Computed values

| crystal | space group | case | functional | remark | result |
|---|---|---|---|---|---|
| ordered CaHf₀.₅Zr₀.₅Sb₂ | P2/m, No. 10 | - | r²SCAN | - | mean distance d_avg of the 6 nearest atoms from the Sb site 3.047 angstrom |
| Lu₂RhNi₃ | R3̄m, No. 166 | - | HSE06 | - | near-Fermi-level density of states (DOS, window half-width ≈ 0.2 eV) 0.537 states/eV per atom |
| RhCuTe₄ | P2/m, No. 10 | -1.6% uniaxial strain parallel to [100] | PBEsol | without LO-TO splitting | highest optical phonon frequency at Γ 211 1/cm |
| AgCuIn₂Te₄ | I4̄2m, No. 121 | biaxially strained by +1% in the (001) plane | r²SCAN | - | atomic volume 32.3 Å³ per atom |
| CsBeAs | C2/m | - | PBEsol | - | VRH shear modulus G 13.36 GPa; Young's modulus (Voigt–Reuss–Hill average) 34.09 GPa; Poisson's ratio from the Hill-averaged bulk and shear moduli 0.276; aggregate compressional wave velocity VP 3.169 km s⁻¹; vt (polycrystal) 1.764 km s⁻¹ |
| HfAu2In | Fm-3m | - | AM05 | doubtful | Fermi velocity averaged over the Fermi surface 7.977 10⁵ m/s |
| Sc4Co | I4/m | +1% biaxial strain in the (100) plane, other dimensions held | HSE06 | - | near-Fermi-level density of states (DOS, window half-width ≈ 0.2 eV) 0.803 states/eV per atom; E_strain 1.980 meV/atom; mean in-plane normal stress in the tension-positive convention 1.603 GPa |
| ordered GeS₁.₅Se₀.₅ | Pm, No. 6 | biaxially strained by -2% in the (100) plane | rVV10 | without LO-TO splitting | highest optical phonon frequency at Γ 351 1/cm |
| Sr₂AgO₂Cl | R3̄m, No. 166 | - | WC | doubtful: it includes the strain energy of another functional's geometry | formation energy per atom -2.23 eV/atom |
| ordered BeZn₂SeTe₀.₅S₁.₅ | Cm, No. 8 | - | PET-OMat-S (machine-learned potential) | - | vt (polycrystal) 2.774 km s⁻¹; elastic Debye temperature θD 334.8 K |
| LaSc₂NC₂ | P3̄m1, No. 164 | in the unit cell of LaSc₂NO₂ | HISS | - | frequency of the lowest Γ-point optical mode (negative values denote imaginary frequencies) 121.2 1/cm |
| RbMg₄Sb₃ | P4/mmm, No. 123 | - | WC | - | calculated band gap Eg 0.82 eV |